crystal  symmetry  case  method  D(E) averaged from about 0.4 eV below to about 0.4 eV above EF [states/eV per atom]
Cu2In3Y3  #157  neutral Cu_In, 24 atoms/cell  PBEsol  0.663
Ag2Al2Cu3  #160  neutral V_Cu (next to 3 Al and 9 Cu), 28 atoms/cell  r2SCAN  0.292
HfN7Ti4Zr2  #160  O_N (site 4 of 7), O doping level: 4.76%  r2SCAN  0.372
RuRh2Pt  I4/mmm  Zn substituting for Pt, 20% Zn  LDA  1.103